Simulation summary

* interstitial oxygen near the interface between amorphous HfO2 and the underlying amorphous InGa3Zn2O8, 3.1 Å into the amorphous HfO2 from interface 1, bonded to 1 Hf + 2 O at charge +2, bonded to 4 Hf at charge -2: HSE (remark: one site in one model; shallow levels aren't counted; includes a wider rearrangement of the stack; the defect moves or rebonds away from this site; its depth differs with its charge) most stable defect charge state with the Fermi energy at the amorphous InGa3Zn2O8 valence-band edge 2 e, stable charge state with the Fermi level at the conduction band minimum of a-InGa3Zn2O8 -2 e
* O-site C near the a-Al2O3/a-InGa3Zn2O8 interface, 5.9 Å into the amorphous InGa3Zn2O8 from interface 1: TASK (remark: one site in one model; shallow levels aren't counted; includes a wider rearrangement of the stack) most stable defect charge state with the Fermi energy at the amorphous InGa3Zn2O8 valence-band edge 6 e, stable charge state with the Fermi level at the conduction band minimum of a-InGa3Zn2O8 4 e